Computed values

With r²SCAN+rVV10, we obtain for Eu<sub>3</sub>GaP<sub>3</sub> (space group Cmce, #64) an elastic shear modulus of 33.1 GPa, a Young's modulus (Y) of 83.4 GPa, a Poisson ratio (ν) of 0.26, a ρ of 6.05 g/cc, a bulk modulus (K) of 57.6 GPa and a universal elastic anisotropy (A<sub>U</sub>) of 0.21.
Calculations on Y<sub>3</sub>MnO<sub>6</sub> (space group Cmc2<sub>1</sub>, #36) with r²SCAN+U yield an elastic shear modulus of 68.6 GPa, a Young's modulus (Y) of 178 GPa, a Poisson ratio (ν) of 0.30, a ρ of 5.32 g/cc, a bulk modulus (K) of 149 GPa and a universal elastic anisotropy (A<sub>U</sub>) of 0.57.
Calculations on Sr<sub>2</sub>MgSb<sub>2</sub> (space group Cmc2<sub>1</sub>, #36) with r²SCAN+rVV10 yield an elastic shear modulus of 21.3 GPa, a Young's modulus (Y) of 53.1 GPa, a Poisson ratio (ν) of 0.25, a ρ of 4.36 g/cc, a bulk modulus (K) of 32.9 GPa and a universal elastic anisotropy (A<sub>U</sub>) of 0.99.
With DFT (r2SCAN), we obtain for fluorapatite (Ca<sub>5</sub>(PO<sub>4</sub>)<sub>3</sub>F) an elastic shear modulus of 44.7 GPa, a Young's modulus (Y) of 116 GPa, a Poisson ratio (ν) of 0.30, a ρ of 3.21 g/cc, a bulk modulus (K) of 93.6 GPa and a universal elastic anisotropy (A<sub>U</sub>) of 0.22. As measured, Ca5(PO4)3F (P63/m) has a shear modulus of 46.6 GPa (fluorapatite, isotropic polycrystal average), a Young's modulus of 120 GPa (single crystal), a Poisson's ratio of 0.27 (fluorapatite, isotropic polycrystal average), a density of 3.18 g/cm³ (fluorapatite, synthetic) and a bulk modulus of 98 GPa (fluorapatite).